Calculated properties

BiSb3SeTe5 (R3m), +1.5% uniaxial strain along [001]
functional: PBE+D3(BJ)
remark: doubtful: the gap is so narrow that the bands may be inverted
mean electron mass: 0.22 electron masses

ordered In0.75Ga0.25Se (P3m1), -1% uniaxial strain parallel to [1-100]
functional: PBE+D3(BJ)
mean electron mass: 0.08 electron masses

Ba3O2S (I4/mmm)
functional: PBEsol
mean electron mass: 0.42 electron masses

WTe2, sheet, +3% uniaxial strain along a shortest lattice vector, other dimensions held
functional: SCAN
mean electron mass: 0.26 electron masses

NiO (R-3m)
functional: mBJ
mean electron mass: 0.37 electron masses

ordered Ga0.5Al0.5P (P3m1), uniaxially strained by +1.6% along [0001], zero transverse strain
functional: BLYP
mean electron mass: 0.11 electron masses

GeSi5N8 (Pm), -3% biaxial strain in the (010) plane
functional: PBEsol
mean electron mass: 0.50 electron masses

Ta2O5 (Pmmn), +3% uniaxial strain along [001], other dimensions held
functional: PBEsol
mean electron mass: 0.53 electron masses

Cs3LuBr6 (Fm-3m), at 1 GPa
functional: RPBE
mean electron mass: 0.36 electron masses

ordered MnS0.8Se0.2 (R3m), at the lattice parameters of Cd5S4Se
functional: PBEsol
remark: doubtful: the gap is so narrow that the bands may be inverted
mean electron mass: 2.26 electron masses

cubic TaAgO3
functional: PBEsol
mean electron mass: 0.32 electron masses

GeBi4Te7 (P-3m1), at 3 GPa
functional: rev-vdW-DF2
mean electron mass: 0.10 electron masses
observed: GeBi4Te7 (P-3m1): electron mass 0.27 m_e (298 K, conductivity mass, strongly degenerate n-type, plasma-edge reflectivity)

beta-Y2Si2O7 (C2/m), +2.25% shear strain between [010] and [100]
functional: PBE
mean electron mass: 0.52 electron masses

Sn2ZrBa3O9 (P4/mmm)
functional: PBE
mean electron mass: 0.24 electron masses

NiBr2 (R-3m)
functional: WC
remark: doubtful
mean electron mass: 0.84 electron masses

Sn2MgO3, isolated sheet
functional: r2SCAN
mean electron mass: 0.82 electron masses